Computed values

ordered Ba0.25Sr0.75Cl2 (No. 221)
functional: r2SCAN+rVV10
nearest-neighbour Sr–Cl distance: 3.03 Å
nearest-neighbour Ba–Cl distance: 3.11 Å

Y2NbPt4Ge3 (No. 115)
functional: r2SCAN
nearest-neighbour Pt–Ge distance: 2.41 Å
nearest-neighbour Nb–Pt distance: 2.58 Å
nearest-neighbour Y–Ge distance: 3.11 Å

Mg4Ag2ZnGa2 (P-1)
functional: r2SCAN
dNN(Ga–Ga): 2.54 Å
nearest-neighbour Ag–Zn distance: 2.75 Å
nearest-neighbour Mg–Ag distance: 2.77 Å
nearest-neighbour Mg–Zn distance: 2.78 Å

C23H13NO2 (No. 11)
functional: r2SCAN+rVV10
nearest-neighbour C–H distance: 1.08 Å
nearest-neighbour C–O distance: 1.21 Å
nearest-neighbour C–N distance: 1.32 Å
dNN(C–C): 1.37 Å

Sr2Au3Zn6 (P-62m)
functional: r2SCAN
dNN(Zn–Zn): 2.52 Å
nearest-neighbour Au–Zn distance: 2.63 Å
nearest-neighbour Sr–Au distance: 3.23 Å

Ti3V2As3 (No. 193)
functional: r2SCAN
nearest-neighbour Ti–As distance: 2.52 Å
dNN(V–V): 2.52 Å

Y2CoB10 (No. 55)
functional: r2SCAN
dNN(B–B): 1.65 Å
nearest-neighbour Co–B distance: 2.06 Å
nearest-neighbour Y–B distance: 2.82 Å

CaZnOSe (No. 186)
functional: r2SCAN
nearest-neighbour Zn–O distance: 1.90 Å
nearest-neighbour Ca–O distance: 2.31 Å
nearest-neighbour Zn–Se distance: 2.45 Å

RbAuPaTe3 (Cmcm)
functional: r2SCAN+rVV10
nearest-neighbour Au–Te distance: 2.75 Å
nearest-neighbour Pa–Te distance: 3.09 Å
nearest-neighbour Rb–Te distance: 3.64 Å

MgZn6Al2 (Immm)
functional: r2SCAN
dNN(Zn–Zn): 2.51 Å
nearest-neighbour Zn–Al distance: 2.63 Å
nearest-neighbour Mg–Zn distance: 2.82 Å

Sc8IrGa3 (No. 186)
functional: r2SCAN
nearest-neighbour Sc–Ir distance: 2.60 Å
nearest-neighbour Sc–Ga distance: 2.74 Å

Ti3CrIr12 (No. 123)
functional: r2SCAN
nearest-neighbour Cr–Ir distance: 2.68 Å
dNN(Ir–Ir): 2.68 Å
nearest-neighbour Ti–Ir distance: 2.69 Å